Computed values

| crystal | symmetry | case | method | remark | result | lab value |
|---|---|---|---|---|---|---|
| Hf5ZrN6 | P2/m | +1% uniaxial strain along [010], other dimensions held | DFT-LDA | - | N(E) within ~0.4 eV of E_F 0.297 states/eV per atom | - |
| CaO2Zn | #187 | - | DFT (r2SCAN) | - | E_form -2.21 eV/atom | - |
| Al4S2SeTe | #156 | - | PBE+D3(BJ) | - | density 3.241 g/cm^3; average nearest-neighbor distance 2.438 Å; a-axis lattice constant 3.723 Å; unit cell dimension c 16.16 Å; average distance from the Al site to its 4 nearest neighbors 2.472 Å | - |
| In2SSe | - | 2D form | DFT (PBEsol) | - | E_form -0.49 eV/atom | - |
| Mo3S8W | #44 | under biaxial strain of +2.4% in the (010) plane | MACE-MPA-0+D3(BJ) (machine-learned potential) | - | cell volume per atom 18.5 Å^3/atom | - |
| N2OSiTi | #8 | - | mBJ | - | calculated electronic band gap 2.97 eV | - |
| CdO | - | 2D form | DFT-LDA | - | electron work function 5.01 eV | - |
| cubic O3PbTi | #221 | Pm-3m starting model | DFT (PBEsol) | - | calculated minimum vertical band gap 1.560 eV | - |
| CrGaGeMn5 | #38 | - | DFT (PBEsol) | doubtful | cell volume per atom 11.6 Å^3/atom | - |
| spinel MnSc2Se4 | - | - | DFT (PBEsol) | - | a-axis lattice constant 10.96 Å; density 4.643 g/cm^3; average nearest-neighbor distance 2.535 Å; shortest Sc–neighbor distance in the first coordination shell 2.684 Å; distance from Sc to its farthest first-shell neighbor 2.684 Å | a = 11.11 Å (spinel) |
| AsCl2Mg4N | #119 | - | AM05 | - | E_form -1.00 eV/atom | - |
| Al2As5GaIn2 | #160 | - | DFT (PBEsol) | - | density 4.860 g/cm^3; average nearest-neighbor distance 2.486 Å; a-axis lattice constant 4.126 Å; unit cell dimension c 50.62 Å; average distance from the As site to its 4 nearest neighbors 2.530 Å | - |